Simulation summary

We ran ωB97X-D3(BJ) on gaseous CuF(hfac) (name: fluoro(hexafluoroacetylacetonato)copper) and found that its net Hirshfeld charge on the Cu atom is 0.72 e, its charge from Hirshfeld population analysis on the lone F bound to the central Cu is -0.42 e, its q_Hirshfeld(hfac) is -0.31 e, its Hirshfeld spin population on the Cu atom is 0.74, its Hirshfeld atomic spin population of the lone fluorine atom on the central copper is 0.11 and its Hirshfeld spin density on the hexafluoroacetylacetonato (hfac) ligand is 0.15.